DFT results

RuMnDy₂ [No. 158]
functional: PBE
heat of formation: -0.07 eV atom⁻¹